Computed values

* ordered Bi<sub>2</sub>Te<sub>0.5</sub>S<sub>2.5</sub> [No. 12]: HSE06 computed band gap 1.03 eV
* Ba3Si2As4 [C2/c]: r2SCAN+rVV10 computed band gap 0.40 eV